1. slab model of the orthorhombic Pbcn Hf$_{0.5}$Zr$_{0.5}$O$_{2}$ (101) surface (free-standing, 8 cation layers), hkl relative to a 4.9 Å × 5.7 Å × 5.2 Å cell, alternating Hf and Zr cation planes, each surface covered with 2 H$_{2}$O per 41 Å² cell: r2SCAN on r2SCAN+rVV10 geometries (remark: the same calculation in r2SCAN+rVV10 missed its lab check; it may have no barrier to the lower form; only metastable) E$_{surf}$ (mean of both faces, relative to the crystal and free H2O at 0 K) 0.28 J m⁻²
2. gallium arsenide, vacancy–C defect pair ($\mathrm{v_{As}}$–$\mathrm{C_{As}}$), spin magnetic moments of 1 and 0 μB in charge states -1 and -2, respectively: HISS (remark: one charge is never the lowest (negative U); the pair isn't bound at some charges) mass-weighted displacement ΔQ between charge states -1 and -2 9.97 amu^½ Å, largest single-atom relaxation between charge states -1 and -2 0.72 Å
3. amorphous Ta$_{2}$O$_{5}$ with a surface OH density of 4.7 nm⁻², surface O atom (bonded to 2 H and Ta; donating an H bond to Cl, donating an H bond to O; 1.1 Å below the adsorbate-free surface's top heavy atom) beside reacted SiMe3Cl (split into C3H9Si (on O) and Cl (with no bond to the surface)), adsorption density 0.79 nm⁻²: PBEsol ΔSCF on r2SCAN+rVV10 geometries (remark: its lab check passed, but had no case like this; one small patch, and a learned potential made the glass; the surface is metastable, as it has a lower form; other products may be lower) O 1s core ionization energy (relative to the vacuum level of the surface with no adsorbate, calibrated using one experimental peak) 537.44 eV, O 1s CLS relative to the substrate component 2.10 eV
4. Si(100)-2×1 slab with one OH on every dimer atom on one side of the row and one H on every dimer atom on the other, reaction O-H* + Si2Cl6 → O-Si(SiCl3)Cl2* + HCl (first ligand exchange; SiCl3 = trichlorosilyl), cell area 1.18 nm²: r2SCAN+rVV10 outward dipole moment of the cell at the transition state relative to the unreacted surface -0.50 e Å, TS partial charge on the reacting O atom (Hirshfeld partitioning) -0.19 e, TS partial charge on the reacting H atom (Hirshfeld partitioning) 0.12 e, TS partial charge on the reacting Si atom (Hirshfeld partitioning) 0.29 e, TS partial charge on the reacting Cl atom (Hirshfeld partitioning) -0.16 e, change in outward dipole moment per cell from the pre-reaction to the post-reaction surface (any gaseous product removed) -0.16 e Å
5. bare HfN(100) following fluorine adsorption, 19.6 × 10¹⁴ cm⁻² F added, 0.81 nm² supercell: r2SCAN+rVV10 (remark: a rebuilt layer, which a real surface needn't reach; from a provisional projection; the slab may be too thin) mean ICOHP of the intact Hf–N back bonds before modification, for surface Hf bonded to 1 F of the added atoms -3.85 eV, mean ICOHP of the intact Hf–N back bonds after modification, for surface Hf bonded to 1 added F -4.07 eV
6. O interstitial near the SiO$_{2}$/4H-SiC(1$\bar{1}$00) interface, 0.1 Å from interface 2 in a-SiO$_{2}$, bonded to 3 Si for q = +2 and to 2 Si for q = -2: HISS (remark: one site in one model; includes a wider rearrangement of the stack; the defect moves or rebonds away from this site; the same calculation in HSE06 missed its lab check) Fermi level above the 4H-SiC VBM at which charge states +1 and 0 have equal formation energy 1.46 eV
7. c-indium oxide, Os substituting for In ($\mathrm{Os_{In}}$), charge +3, spin 1, on the In site with 6 O at a mean 2.19 Å, about C2 symmetry, nucleus: In with 6 O at 2.10 to 2.38 Å, 3.92 Å from the atom with the most spin, mean of 2 alike: HSE06 (remark: the isotropic part lacks core polarization) isotropic part of the ¹¹⁵In hyperfine interaction 6.31 MHz, anisotropic ¹¹⁵In hyperfine interaction constant b (A∥ = a + 2b) 0.41 MHz
8. the aqueous cleavage of the Si-N bond of Si(OPO(OH)2)(OH)2-NHSiH3 (a cluster model of nitride in phosphoric acid) by HF with HCl, 3 further explicit waters, etchant at 1 mol/L, its parts already together, associative path: LC-ωPBE-D3(BJ)/SMD//B3LYP-D4 (remark: this method missed its lab check; ωB97M-V's Si-N barriers are far below those from measured etch rates) overall free-energy barrier ΔG‡ (25 °C, largest climb from the reactants or any earlier minimum) 25.1 kJ mol⁻¹, common logarithm of the transition-state theory (TST) rate per bond per second with 1 molar pre-associated etchant at 25 °C 8.4